Simulation summary

Compound, Case, Functional, Remark, Result
"hydroxylated monoclinic HfO2(001), with 7.6 bridging OH per nm²", "O atom (bonded to H and C; accepting an H bond from O, donating an H bond to O) of intact adsorbed hexafluoroacetylacetone (enol), coverage 0.95 per nm²", HSE06 ΔSCF on r2SCAN+rVV10 geometries, "its lab check passed, but had no case like this; at best metastable, as a reacted form is lower", binding energy E_b of the oxygen 1s level with respect to the vacuum level of the surface without adsorbates (calibrated to one measured line) 538.61 eV; O 1s CLS relative to the substrate component 3.30 eV
α-cristobalite SiO₂ (101) with silanol number α_OH = 4.9 nm⁻² (single silanols), "O atom (in C7H9O3Ru; bonded to 2 O) of the adsorbed product of the step O-Ru(EtCp)* + O3 → O-Ru(EtCpO3)* (earlier: Ru(EtCp)(dmpd) binds at O-H and loses dmpd as Hdmpd; dmpd = 2,4-dimethylpentadienyl), θ = 0.61 nm⁻²", r2SCAN ΔSCF on r2SCAN+rVV10 geometries, "its lab check passed, but had no case like this; the product may have lower forms; less sure, as electrons probably drifted into a level that the hole pulls down", binding energy E_b of the oxygen 1s level with respect to the vacuum level of the surface without adsorbates (calibrated to one measured line) 540.17 eV; O 1s CLS relative to the substrate component 2.20 eV; core-hole screening contribution to the O 1s BE shift relative to the substrate signal -0.65 eV